First-principles data

We ran r2SCAN ΔSCF on r2SCAN+rVV10 geometries on a C atom (in C2H7Si; bonded to 3 H and Si; one of 2 alike) of the adsorbed product of the step O-SiMe2(NMe2)* → O-SiHMe2* + MeN=CH2 (earlier: SiMe2(NMe2)2 binds at O-H and loses NMe2 as HNMe2) on (101) surface of α-cristobalite SiO2 with a single-silanol density of 4.9 nm⁻² (adsorbed at an areal density of 0.61/nm²) (remark: its lab check passed, but had no case like this; the product may have lower forms) and found that its C 1s binding energy (referenced to the vacuum level of the adsorbate-free surface, calibrated to one measured line) is 289.88 eV.
We ran r2SCAN ΔSCF on r2SCAN+rVV10 geometries on a C atom (bonded to 3 H and C; one of 3 alike) of intact adsorbed tBuNH2 on O-precovered Ru(0001) (0.25 ML, hcp sites, 2×2) (adsorbed at an areal density of 0.99/nm²) (remark: its lab check passed, but had no case like this; the hole is probably overscreened in this small cell) and found that its EB(C 1s) (EF = 0, calibrated to one experimental line) is 284.56 eV.
When a C atom (bonded to H, 2 C and Co; one of 5 alike) of intact adsorbed CoCp(CO)2 on OH-terminated m-HfO2(-111) (terminal OH: 2.3 nm⁻², bridging OH: 2.3 nm⁻²) (adsorbed at an areal density of 0.76/nm²) is calculated with HSE06 ΔSCF on r2SCAN+rVV10 geometries (remark: its lab check passed, but had no case like this; a bond of the surface opens; less sure, as electrons probably drifted into a level that the hole pulls down), the C 1s binding energy (referenced to the vacuum level of the adsorbate-free surface, calibrated to one measured line) is 289.82 eV.
We ran HSE06 ΔSCF on r2SCAN+rVV10 geometries on a C atom (bonded to 2 H and 2 C; C-C 1.52 to 1.53 Å) of intact adsorbed butanal on amorphous Al2O3 with 7.2 OH per nm² (coverage 0.90 per nm²) (remark: one small patch, and a learned potential made the glass; the surface is metastable, as it has a lower form) and found that its C 1s binding energy (referenced to the vacuum level of the adsorbate-free surface, calibrated to one measured line) is 291.17 eV.
We ran PBEsol ΔSCF on r2SCAN+rVV10 geometries on a C atom (bonded to O and 2 C; one of 4 alike) of gaseous bis(acetylacetonato)tin (Sn(acac)2) (isolated molecule) and found that its C 1s core ionization energy (vacuum-level reference, calibrated using one measured peak) is 292.25 eV and its ΔEB(C 1s) relative to C bound to 4 H in CH4(g) is 1.41 eV.
When a C atom (bonded to 3 H and O; C-O 1.45 Å; one of 2 alike) of intact adsorbed Hf(OMe)4 on Mo(110), with half a layer of O in threefold hollows (2×1) (coverage 0.89 per nm²) is calculated with PBEsol ΔSCF on r2SCAN+rVV10 geometries (remark: its lab check passed, but had no case like this), the EB(C 1s) (EF = 0, calibrated to one experimental line) is 285.73 eV.
When a C atom (in C5H13O2Si; bonded to 2 H and 2 C) of the adsorbed product of the step Si-H* + Si(nPr)(OMe)3 → Si-Si(nPr)(OMe)2* + MeOH on hydrogen-passivated Si(100)-2×1 surface with a single H on every dimer atom (adsorbed at an areal density of 0.85/nm²) is calculated with PBEsol ΔSCF on r2SCAN+rVV10 geometries (remark: its lab check passed, but had no case like this; the product may have lower forms), the C 1s binding energy (referenced to the vacuum level of the adsorbate-free surface, calibrated to one measured line) is 289.55 eV.
When a C atom (bonded to 2 H, O and C) of intact adsorbed EtOH on clean a-InGaZnO4 slab (adsorbed at an areal density of 0.86/nm²) is calculated with r2SCAN ΔSCF on r2SCAN+rVV10 geometries (remark: its lab check passed, but had no case like this; one small patch, and a learned potential made the glass), the C 1s binding energy (referenced to the vacuum level of the adsorbate-free surface, calibrated to one measured line) is 292.70 eV.